With r2SCAN+rVV10, we obtain for Ag2S6Sr2U (C2/m) an average Ag Bader charge of 0.43 e, an average Sr Bader charge of 1.54 e, an average U Bader charge of 2.18 e and an average S Bader charge of -1.02 e.